compound  space group  theory  remark  result
K3InF6  I4/m  PBEsol+D3(BJ)  -  m$_{e}$* 0.59 m_0
manganese perrhenate  P-3m1  PBEsol+SOC  not the ground state  net spin moment 0.5 μB per atom
thiourea (CH4N2S)  Pnma  r²SCAN  -  direction-averaged hole mass m$_{h}$ (harmonic mean) 1.399 m_0
CoGeSi  P6$_{3}$/mmc  optB88-vdW  -  density of electronic states g(E) within roughly 0.2 eV on either side of the Fermi level 0.581 states/eV per atom
H$_{2}$SnSr$_{3}$  Cmcm  PBEsol  without LO-TO splitting  highest optical phonon frequency at Γ 979 cm-1
CaAlBSnO6  R3  PBEsol  -  crystal density 4.119 g/cm³; mean NN distance 1.684 angstrom; unit-cell parameter a 5.046 angstrom; c-axis length 16.05 angstrom; mean Ca-site bond distance (CN = 6) 2.383 angstrom
Mg2CrTaN4  P2/m  SevenNet-0 (machine-learned potential)  -  G$_{Hill}$ 76.24 GPa; VRH-averaged elastic modulus E 202.0 GPa; Poisson's ratio (Voigt–Reuss–Hill average) 0.325; v$_{L}$ (polycrystal) 6.604 km/s; transverse acoustic velocity v$_{T}$ in polycrystalline form 3.364 km/s; Debye temperature from elastic constants 514.1 K
TaO  I-4m2  r²SCAN  -  crystal density 12.96 g/cm³; mean NN distance 2.133 angstrom; mean Ta-site bond distance (CN = 4) 2.133 angstrom